Relaxed structures from a DFT study of these cases:
- C on Si's site with added H near the interface of nitrided SiO2 on 4H-SiC(11-20)
- C on Si's site near the interface of nitrided SiO2 on 4H-SiC(11-20)

They can include metastable forms and reference structures, such as a clean host or a free molecule. Learned potentials proposed many of the starting structures, and made any amorphous part.

A periodic cell (C69H5N12O60Si106, charge +1), relaxed in r2SCAN:
252
Lattice="10.6618 0 0 0 10.0772 0 0.2082 1.0451 27.3764" pbc="T T T"
Si 2.635 0.176 0.587
C 2.724 2.138 0.553
Si 0.949 2.889 0.627
Si 8.014 0.408 0.717
Si 9.95 5.393 0.671
Si 6.194 7.823 0.7
C 6.3 9.697 0.693
Si 6.267 2.862 0.772
N 0.875 4.651 0.85
Si 4.585 5.294 0.768
Si 0.936 7.848 0.764
N 1.005 9.611 0.844
N 7.852 2.159 0.904
N 6.21 4.614 0.892
N 4.62 7.046 0.904
N 10.009 7.143 0.894
C 0.041 2.137 2.127
C 8.933 4.677 2.119
C 7.202 7.181 2.147
C 3.616 9.668 2.123
Si 0.074 0.248 2.16
Si 5.373 0.273 2.189
C 5.346 2.156 2.239
Si 3.581 2.753 2.192
Si 8.911 2.787 2.167
C 3.581 4.651 2.215
Si 1.818 5.282 2.197
Si 7.163 5.294 2.189
C 1.871 7.163 2.22
Si 3.642 7.762 2.202
Si 8.977 7.808 2.172
C 8.96 9.71 2.151
Si 2.717 0.23 3.701
Si 8.067 0.259 3.723
C 2.693 2.129 3.723
C 8.063 2.162 3.746
Si 0.917 2.763 3.714
C 0.933 4.655 3.747
Si 9.82 5.294 3.719
C 9.827 7.194 3.748
Si 0.954 7.805 3.749
Si 6.295 7.81 3.723
C 0.936 9.697 3.736
C 6.284 9.702 3.722
Si 6.27 2.778 3.753
C 6.283 4.672 3.756
Si 4.492 5.285 3.754
C 4.514 7.186 3.765
Si 0.058 0.252 5.273
Si 5.391 0.253 5.26
C 0.049 2.146 5.274
C 5.38 2.148 5.285
Si 3.598 2.764 5.267
Si 8.938 2.775 5.281
C 3.602 4.654 5.29
C 8.937 4.664 5.275
Si 1.824 5.285 5.28
Si 7.162 5.296 5.282
C 1.837 7.183 5.291
C 7.172 7.19 5.273
Si 3.616 7.809 5.285
Si 8.946 7.813 5.278
C 3.611 9.698 5.261
C 8.943 9.701 5.272
C 2.715 2.147 6.82
C 8.046 2.152 6.828
Si 0.939 2.77 6.81
Si 6.268 2.776 6.815
C 0.94 4.659 6.827
C 6.273 4.665 6.827
Si 4.494 5.291 6.821
Si 9.829 5.293 6.814
C 4.499 7.188 6.832
C 9.833 7.188 6.827
Si 0.948 7.81 6.819
Si 6.275 7.815 6.801
C 0.944 9.698 6.824
C 6.273 9.703 6.806
Si 2.719 10.331 6.805
Si 8.051 10.335 6.803
C 7.165 7.192 8.345
Si 8.94 7.814 8.347
Si 5.38 10.339 8.332
C 10.712 2.147 8.361
C 5.378 2.155 8.355
Si 3.602 2.775 8.359
Si 8.936 2.775 8.361
C 3.606 4.663 8.366
C 8.94 4.664 8.367
Si 1.83 5.29 8.358
Si 7.163 5.298 8.354
C 1.834 7.185 8.364
Si 3.608 7.815 8.361
C 3.604 9.704 8.358
C 8.94 9.702 8.35
Si 10.717 10.331 8.359
C 2.712 2.151 9.917
C 8.04 2.159 9.912
Si 0.933 2.765 9.899
Si 6.261 2.786 9.884
C 0.944 4.654 9.906
C 6.274 4.673 9.9
Si 4.496 5.297 9.897
Si 9.83 5.279 9.906
C 4.496 7.195 9.915
C 9.846 7.178 9.904
Si 0.962 7.808 9.898
Si 6.269 7.824 9.863
C 0.943 9.694 9.919
C 6.269 9.712 9.87
Si 2.717 10.332 9.9
Si 8.045 10.345 9.868
C 10.703 2.135 11.443
C 5.378 2.181 11.428
C 3.63 4.679 11.45
Si 1.836 5.272 11.439
Si 7.156 5.303 11.428
C 1.828 7.18 11.45
C 7.169 7.205 11.395
Si 8.93 7.835 11.374
C 8.93 9.71 11.412
Si 5.374 10.359 11.386
Si 3.587 2.787 11.458
Si 8.922 2.76 11.461
C 8.933 4.665 11.472
Si 3.627 7.816 11.463
C 3.598 9.712 11.455
Si 10.716 10.317 11.458
Si 6.324 7.865 12.93
C 6.259 9.729 12.917
Si 8.017 10.302 12.943
C 8.014 2.123 13.044
Si 0.875 2.705 13.021
Si 6.255 2.797 12.987
C 0.93 4.639 12.993
C 6.315 4.706 13.036
Si 4.513 5.306 13.011
Si 9.842 5.286 13.008
Si 1.005 7.797 13.021
Si 2.707 10.35 13.009
C 2.66 2.156 13.05
C 4.58 7.191 13.051
C 9.831 7.23 13.094
C 0.957 9.666 13.066
C 8.831 7.942 13.924
N 7.598 7.287 14.118
N 8.967 9.331 14.169
N 10.527 1.919 14.31
N 5.236 2.157 14.267
N 3.525 4.628 14.309
N 2.022 7.093 14.28
Si 1.916 5.345 14.429
Si 7.364 5.462 14.448
Si 5.345 10.469 14.371
Si 8.977 2.733 14.548
Si 3.65 2.879 14.478
Si 3.6 7.831 14.516
C 3.645 9.7 14.49
Si 10.572 10.228 14.516
C 9.052 4.652 14.601
H 3.144 10.067 15.396
O 6.364 10.069 15.549
H 8.379 2.239 15.807
O 1.019 4.979 15.753
O 6.49 5.244 15.778
O 4.211 7.346 15.938
O 3.155 2.524 16.001
Si 10.091 5.301 16.047
O 9.841 6.913 16.084
O 0.32 9.841 16.063
H 9.945 7.407 16.904
O 4.19 4.686 17.09
Si 6.417 10.005 17.14
Si 5.758 5.117 17.208
Si 3.378 3.321 17.419
O 9.644 4.687 17.477
Si 4.633 7.63 17.477
O 5.138 9.157 17.64
O 7.777 9.29 17.569
O 6.49 1.42 17.694
Si 0.499 9.964 17.698
O 5.81 6.589 17.86
O 0.369 1.431 18.121
O 1.951 3.524 18.127
O 6.487 4.003 18.113
O 1.934 9.435 18.214
O 4.31 2.514 18.475
O 3.401 7.366 18.479
O 10.068 9.064 18.515
Si 5.922 2.579 18.64
Si 8.515 9.213 19
Si 1.014 2.582 19.059
Si 9.915 4.874 19.067
O 0.41 6.001 19.293
Si 2.704 8.541 19.341
O 10.444 3.456 19.634
O 7.883 7.925 19.735
O 8.623 5.389 19.907
O 8.296 10.517 19.936
O 6.421 2.346 20.141
O 3.876 9.37 20.071
O 1.928 1.994 20.246
O 1.721 7.925 20.466
Si 0.638 6.764 20.72
Si 8.413 6.783 20.746
Si 7.241 1.189 20.931
O 9.867 7.354 21.203
O 6.146 10.151 21.387
Si 4.567 9.766 21.48
Si 2.382 1.78 21.773
O 1.036 5.7 21.875
O 3.783 1.01 21.952
O 7.434 6.573 21.999
O 8.079 1.939 22.097
O 1.177 0.943 22.469
O 4.343 8.528 22.492
O 2.631 3.152 22.601
O 9.68 4.115 22.631
O 6.999 4.18 22.932
Si 8.336 3.256 23.024
Si 0.185 5.149 23.15
Si 6.836 5.757 23.286
O 5.307 6.275 23.567
Si 4.953 7.858 23.829
O 10.191 6.367 23.957
O 6.406 8.513 24.037
Si 1.024 10.826 24.069
Si 2.317 3.382 24.177
O 1.21 4.539 24.228
O 10.138 10.696 24.438
O 1.917 9.575 24.521
O 8.6 2.77 24.552
O 7.708 5.96 24.645
O 1.649 2.051 24.806
O 8.887 8.248 25.044
O 7.561 10.514 25.007
O 3.603 3.74 25.073
Si 9.106 6.65 25.101
O 4.02 8.223 25.115
Si 8.899 1.318 25.186
Si 7.432 8.924 25.187
Si 2.863 9.167 25.764
Si 4.044 3.998 26.604
O 9.542 6.12 26.57
O 6.898 8.396 26.613
O 3.399 10.491 26.608
O 9.17 1.317 26.774
O 5.597 3.481 26.821
H 0.409 3.623 26.772
O 4.111 5.626 26.836
O 1.902 8.367 26.796
H 5.971 11.089 27.178

A periodic cell (C69H5N12O60Si106, charge +3), relaxed in r2SCAN:
252
Lattice="10.6618 0 0 0 10.0772 0 0.2082 1.0451 27.3764" pbc="T T T"
C 2.726 2.14 0.548
Si 2.64 0.181 0.563
Si 0.946 2.884 0.61
Si 9.946 5.398 0.65
Si 8.025 0.411 0.7
Si 0.94 7.848 0.746
Si 6.203 7.827 0.683
C 6.307 9.701 0.691
Si 6.268 2.866 0.754
Si 4.587 5.3 0.751
N 7.85 2.16 0.906
N 0.87 4.646 0.851
N 6.208 4.616 0.893
N 4.631 7.048 0.907
N 10.017 7.144 0.899
N 1.016 9.61 0.859
C 0.043 2.135 2.128
C 8.94 4.677 2.118
C 7.206 7.181 2.146
C 3.618 9.668 2.125
Si 0.078 0.249 2.157
Si 5.381 0.275 2.178
C 5.35 2.156 2.236
Si 3.574 2.753 2.175
Si 8.906 2.788 2.158
C 3.586 4.65 2.212
Si 1.814 5.282 2.184
Si 7.163 5.299 2.177
C 1.876 7.161 2.219
Si 3.649 7.764 2.187
Si 8.985 7.811 2.164
C 8.963 9.709 2.155
Si 2.728 0.226 3.697
Si 8.076 0.258 3.721
C 2.7 2.124 3.719
C 8.066 2.158 3.746
Si 0.91 2.759 3.708
Si 6.261 2.777 3.748
C 0.939 4.648 3.746
Si 4.487 5.283 3.747
Si 9.815 5.293 3.708
C 9.832 7.188 3.749
Si 0.964 7.8 3.746
Si 6.305 7.808 3.715
C 0.942 9.689 3.745
C 6.285 9.698 3.723
C 6.291 4.668 3.754
C 4.519 7.18 3.765
Si 0.069 0.245 5.282
Si 5.402 0.246 5.267
C 0.055 2.137 5.275
C 5.385 2.139 5.286
Si 3.591 2.757 5.267
Si 8.931 2.77 5.282
C 3.612 4.645 5.288
C 8.948 4.656 5.271
Si 1.82 5.279 5.28
Si 7.158 5.293 5.282
C 1.843 7.173 5.294
C 7.175 7.182 5.273
Si 3.627 7.803 5.287
Si 8.958 7.808 5.283
C 3.615 9.69 5.267
C 8.945 9.694 5.28
C 2.721 2.135 6.821
C 8.055 2.14 6.828
Si 0.934 2.763 6.819
Si 6.266 2.767 6.821
C 0.949 4.648 6.827
C 6.282 4.653 6.827
Si 4.492 5.282 6.827
Si 9.826 5.287 6.816
C 4.506 7.176 6.837
C 9.837 7.177 6.831
Si 0.957 7.802 6.831
Si 6.287 7.806 6.813
C 0.949 9.687 6.837
C 6.279 9.691 6.816
Si 2.73 10.321 6.82
Si 8.063 10.325 6.824
C 5.386 2.138 8.355
C 10.721 2.135 8.365
Si 3.602 2.762 8.371
Si 8.938 2.762 8.368
C 3.614 4.649 8.366
C 8.947 4.65 8.36
Si 1.83 5.281 8.367
Si 7.162 5.285 8.363
C 1.84 7.174 8.372
C 7.171 7.176 8.35
Si 3.617 7.803 8.378
Si 8.953 7.802 8.37
C 3.613 9.69 8.369
C 8.949 9.687 8.37
Si 0.068 10.32 8.386
Si 5.393 10.324 8.359
C 2.72 2.136 9.919
C 8.05 2.133 9.904
Si 0.939 2.756 9.914
Si 6.268 2.76 9.895
C 0.948 4.646 9.903
C 6.278 4.649 9.9
Si 4.498 5.282 9.908
Si 9.833 5.278 9.9
C 4.501 7.178 9.922
C 9.848 7.172 9.915
Si 0.963 7.801 9.92
Si 6.279 7.804 9.883
C 0.955 9.687 9.938
C 6.282 9.688 9.89
Si 2.732 10.317 9.928
Si 8.063 10.318 9.913
C 5.387 2.141 11.422
C 8.93 4.639 11.431
C 3.627 4.662 11.446
Si 1.84 5.275 11.44
Si 7.152 5.278 11.438
C 7.18 7.174 11.394
Si 8.943 7.805 11.43
Si 5.403 10.316 11.433
C 10.716 2.131 11.451
Si 8.927 2.744 11.452
Si 3.6 2.764 11.47
C 1.826 7.181 11.467
Si 3.636 7.799 11.488
C 3.615 9.692 11.476
C 8.955 9.688 11.462
Si 10.731 10.31 11.498
C 2.687 2.144 13.046
C 8.019 2.143 12.996
Si 0.921 2.73 13.021
Si 6.257 2.763 12.976
C 0.949 4.636 12.977
C 6.271 4.653 13.016
Si 9.847 5.192 12.952
Si 4.492 5.288 13.017
C 9.793 7.168 13.037
Si 6.384 7.795 12.958
C 6.318 9.682 12.969
Si 2.713 10.334 13.034
Si 8.07 10.339 13
C 4.604 7.17 13.053
Si 0.981 7.794 13.058
C 0.941 9.677 13.105
N 7.551 7.04 14.178
C 8.922 7.216 14.219
N 10.637 2.041 14.338
N 5.247 2.132 14.258
N 3.502 4.619 14.319
N 2.037 7.103 14.271
Si 1.903 5.368 14.429
N 9.009 9.821 14.378
Si 5.366 10.447 14.4
Si 9.009 2.687 14.519
Si 3.663 2.864 14.498
C 9 4.562 14.526
Si 7.255 5.265 14.49
Si 3.62 7.822 14.518
C 3.663 9.687 14.503
Si 10.646 10.371 14.606
H 8.479 9.675 15.233
O 9.493 6.992 15.393
H 3.162 10.039 15.417
O 6.379 10.083 15.595
O 0.907 5.151 15.721
H 8.412 2.194 15.776
O 6.45 4.947 15.825
Si 9.964 5.404 15.874
O 4.236 7.307 15.915
O 3.169 2.51 16.013
O 0.455 9.883 16.097
O 4.154 4.679 17.124
Si 6.388 10.019 17.199
Si 5.731 5.048 17.27
Si 3.333 3.322 17.442
O 9.497 5.19 17.381
Si 4.64 7.587 17.464
O 5.134 9.115 17.629
O 7.795 9.37 17.587
Si 0.547 9.979 17.747
O 6.373 1.427 17.761
O 5.845 6.562 17.798
O 0.374 1.456 18.099
O 1.879 3.587 18.052
O 6.415 3.99 18.259
O 1.974 9.458 18.286
O 3.394 7.326 18.445
O 4.208 2.522 18.549
O 10.087 9.138 18.57
Si 5.82 2.566 18.746
Si 0.909 2.683 18.991
Si 9.844 5.068 18.979
Si 8.537 9.296 19.028
O 0.42 6.061 19.307
O 10.264 3.559 19.352
Si 2.747 8.501 19.356
O 7.876 8.041 19.793
O 8.586 5.517 19.89
O 8.275 10.607 19.946
O 3.98 9.264 20.058
O 6.313 2.325 20.24
O 1.757 2.192 20.265
O 1.776 7.915 20.507
Si 0.649 6.794 20.745
Si 8.414 6.881 20.773
Si 7.214 1.201 20.983
O 9.887 7.407 21.231
Si 4.566 9.781 21.468
O 6.153 10.14 21.462
Si 2.34 1.84 21.717
O 3.738 1.052 21.763
O 1.031 5.704 21.885
O 7.45 6.635 22.034
O 8.058 1.952 22.145
O 1.185 0.963 22.455
O 2.646 3.166 22.603
O 9.681 4.112 22.633
O 4.287 8.618 22.557
O 7.001 4.218 22.944
Si 8.326 3.281 23.04
Si 0.181 5.147 23.15
Si 6.829 5.795 23.286
O 5.297 6.313 23.556
Si 4.945 7.891 23.832
O 10.184 6.359 23.967
O 6.399 8.543 24.05
Si 1.031 10.839 24.047
Si 2.314 3.386 24.165
O 1.2 4.534 24.24
O 10.146 10.718 24.434
O 1.908 9.577 24.518
O 8.595 2.801 24.578
O 7.679 5.993 24.668
O 1.668 2.048 24.809
O 7.57 10.532 25.044
O 3.603 3.748 25.067
Si 9.093 6.661 25.089
O 4.029 8.22 25.15
O 8.9 8.263 25.05
Si 8.91 1.342 25.179
Si 7.444 8.939 25.179
Si 2.861 9.167 25.744
Si 4.046 4.004 26.58
O 9.527 6.126 26.571
O 6.919 8.397 26.616
O 3.401 10.488 26.61
O 9.197 1.331 26.779
O 5.595 3.482 26.819
H 0.398 3.613 26.764
O 4.106 5.629 26.837
O 1.908 8.367 26.796
H 5.989 11.086 27.164

A periodic cell (C69H5N12O60Si106, charge +4, net moment 1 μB), relaxed in r2SCAN:
252
Lattice="10.6618 0 0 0 10.0772 0 0.2082 1.0451 27.3764" pbc="T T T"
C 2.736 2.136 0.548
Si 2.648 0.178 0.554
Si 0.958 2.878 0.606
Si 9.946 5.397 0.644
Si 8.034 0.408 0.692
Si 6.278 2.863 0.749
Si 4.591 5.302 0.746
Si 0.945 7.843 0.74
Si 6.21 7.826 0.676
C 6.314 9.7 0.687
N 7.857 2.158 0.91
N 0.871 4.64 0.86
N 6.21 4.613 0.901
N 4.637 7.046 0.91
N 10.023 7.141 0.901
N 1.024 9.606 0.863
C 0.051 2.133 2.129
C 8.947 4.675 2.121
C 7.211 7.182 2.147
C 3.625 9.666 2.127
Si 0.081 0.247 2.153
Si 5.388 0.273 2.173
C 5.358 2.155 2.238
Si 3.584 2.752 2.173
Si 8.915 2.788 2.158
C 3.592 4.648 2.216
Si 1.824 5.284 2.183
Si 7.171 5.301 2.178
C 1.881 7.161 2.221
Si 3.655 7.764 2.184
Si 8.991 7.809 2.162
C 8.969 9.707 2.154
Si 2.732 0.226 3.693
Si 8.08 0.257 3.717
C 2.706 2.123 3.72
C 8.073 2.157 3.747
Si 0.921 2.76 3.707
Si 6.273 2.778 3.748
C 0.943 4.647 3.75
Si 4.496 5.285 3.748
Si 9.821 5.294 3.71
C 9.837 7.189 3.75
Si 0.968 7.8 3.743
Si 6.31 7.808 3.712
C 0.949 9.689 3.746
C 6.291 9.698 3.723
C 6.296 4.667 3.757
C 4.524 7.181 3.766
Si 0.069 0.247 5.278
Si 5.404 0.249 5.262
C 0.058 2.138 5.275
C 5.389 2.14 5.285
Si 3.6 2.76 5.266
Si 8.939 2.774 5.282
C 3.615 4.647 5.29
C 8.951 4.658 5.274
Si 1.829 5.283 5.282
Si 7.165 5.296 5.284
C 1.847 7.175 5.295
C 7.179 7.184 5.274
Si 3.629 7.806 5.283
Si 8.96 7.811 5.28
C 3.62 9.692 5.269
C 8.949 9.695 5.28
C 2.722 2.138 6.819
C 8.056 2.143 6.827
Si 0.941 2.768 6.819
Si 6.271 2.772 6.82
C 0.949 4.651 6.826
C 6.283 4.656 6.826
Si 4.496 5.286 6.828
Si 9.829 5.292 6.818
C 4.508 7.179 6.837
C 9.839 7.18 6.832
Si 0.958 7.806 6.827
Si 6.288 7.81 6.808
C 0.951 9.69 6.836
C 6.281 9.694 6.815
Si 2.73 10.325 6.816
Si 8.064 10.329 6.82
C 5.385 2.141 8.352
C 10.72 2.139 8.363
Si 3.604 2.768 8.37
Si 8.938 2.769 8.368
C 3.612 4.653 8.364
C 8.945 4.655 8.359
Si 1.83 5.288 8.369
Si 7.162 5.291 8.365
C 1.839 7.179 8.372
C 7.17 7.18 8.35
Si 3.616 7.808 8.374
Si 8.952 7.807 8.367
C 3.612 9.694 8.369
C 8.947 9.691 8.369
Si 0.066 10.325 8.383
Si 5.393 10.329 8.354
C 2.718 2.14 9.916
C 8.048 2.138 9.902
Si 0.937 2.763 9.916
Si 6.266 2.767 9.895
C 0.944 4.651 9.901
C 6.274 4.653 9.897
Si 4.495 5.289 9.91
Si 9.828 5.286 9.904
C 4.497 7.183 9.922
C 9.843 7.177 9.915
Si 0.96 7.808 9.918
Si 6.276 7.81 9.881
C 0.95 9.692 9.937
C 6.279 9.693 9.888
Si 2.73 10.323 9.926
Si 8.062 10.324 9.912
C 5.382 2.145 11.42
C 10.712 2.137 11.45
C 8.925 4.644 11.431
C 3.619 4.666 11.443
Si 1.833 5.283 11.445
Si 7.146 5.285 11.442
C 7.174 7.179 11.393
Si 8.938 7.811 11.431
Si 5.4 10.321 11.433
Si 3.595 2.77 11.474
Si 8.921 2.751 11.456
C 1.818 7.186 11.466
Si 3.632 7.805 11.488
C 3.609 9.697 11.476
C 8.949 9.694 11.462
Si 10.727 10.317 11.501
C 2.682 2.15 13.045
C 8.014 2.148 12.997
Si 0.914 2.737 13.029
Si 6.251 2.77 12.979
C 0.943 4.64 12.977
C 6.264 4.659 13.015
Si 9.838 5.2 12.96
Si 4.485 5.296 13.022
C 9.785 7.173 13.037
Si 6.378 7.8 12.96
C 6.311 9.688 12.969
Si 2.709 10.339 13.037
Si 8.066 10.344 13.005
C 4.595 7.176 13.05
Si 0.973 7.802 13.06
C 0.934 9.684 13.105
N 7.541 7.045 14.177
C 8.912 7.224 14.223
N 10.628 2.046 14.338
N 5.239 2.136 14.255
N 3.489 4.622 14.315
N 2.028 7.11 14.27
Si 1.892 5.378 14.439
N 9.004 9.825 14.38
Si 5.361 10.45 14.406
Si 9.002 2.694 14.528
Si 3.657 2.867 14.51
C 8.992 4.57 14.529
Si 7.246 5.27 14.497
Si 3.613 7.828 14.522
C 3.656 9.693 14.505
Si 10.641 10.374 14.615
H 8.474 9.675 15.235
O 9.484 6.999 15.392
H 3.157 10.044 15.42
O 6.379 10.089 15.594
O 0.895 5.157 15.723
H 8.401 2.197 15.781
O 6.436 4.941 15.822
Si 9.951 5.411 15.885
O 4.234 7.302 15.908
O 3.162 2.51 16.017
O 0.458 9.88 16.095
O 4.148 4.675 17.118
Si 6.385 10.017 17.202
Si 5.724 5.044 17.275
O 9.48 5.194 17.386
Si 3.326 3.321 17.454
Si 4.635 7.585 17.463
O 5.125 9.114 17.615
O 7.79 9.365 17.585
O 6.365 1.427 17.758
O 5.842 6.561 17.792
Si 0.547 9.973 17.752
O 0.371 1.452 18.092
O 1.869 3.585 18.052
O 6.41 3.987 18.259
O 1.975 9.454 18.287
O 3.386 7.319 18.434
O 4.204 2.522 18.554
O 10.084 9.129 18.562
Si 5.818 2.563 18.751
Si 0.898 2.679 18.99
Si 9.833 5.062 18.986
Si 8.535 9.289 19.027
O 10.249 3.55 19.343
O 0.412 6.052 19.308
Si 2.745 8.492 19.355
O 7.875 8.035 19.791
O 8.576 5.51 19.897
O 8.277 10.602 19.942
O 3.987 9.241 20.054
O 6.317 2.321 20.242
O 1.746 2.189 20.263
O 1.774 7.907 20.503
Si 0.647 6.786 20.745
Si 8.411 6.878 20.777
Si 7.216 1.193 20.983
O 9.886 7.399 21.234
Si 4.568 9.772 21.462
O 6.155 10.131 21.458
O 3.739 1.045 21.742
Si 2.341 1.832 21.709
O 1.032 5.696 21.884
O 7.449 6.634 22.04
O 8.059 1.94 22.148
O 1.191 0.954 22.454
O 2.652 3.155 22.599
O 9.682 4.102 22.632
O 4.286 8.619 22.563
O 7.002 4.211 22.946
Si 8.327 3.272 23.037
Si 0.184 5.135 23.146
Si 6.83 5.788 23.286
O 5.299 6.308 23.561
Si 4.95 7.886 23.829
O 10.19 6.347 23.971
Si 1.038 10.831 24.044
O 6.404 8.541 24.051
Si 2.318 3.375 24.158
O 1.2 4.519 24.24
O 10.153 10.71 24.438
O 1.909 9.566 24.522
O 8.598 2.795 24.579
O 7.678 5.985 24.672
O 1.68 2.036 24.812
O 3.606 3.743 25.065
Si 9.094 6.651 25.083
O 8.907 8.254 25.056
O 7.578 10.525 25.063
Si 8.918 1.338 25.176
O 4.04 8.212 25.155
Si 7.452 8.931 25.176
Si 2.869 9.158 25.737
Si 4.054 4.001 26.571
O 9.526 6.117 26.574
O 6.926 8.385 26.618
O 3.408 10.478 26.613
O 9.213 1.335 26.781
O 5.602 3.481 26.82
H 0.406 3.609 26.762
O 4.106 5.625 26.841
O 1.92 8.358 26.801
H 5.998 11.084 27.159
